At the PBEsol+D3(BJ) level, PbGeAs2 in R3m shows a calculated band gap of 0.00 eV.
According to DFT-PBEsol, Li2BiNbO6 in R3 (-0.5% isotropic strain within the (0001) plane) has a calculated band gap of 1.53 eV.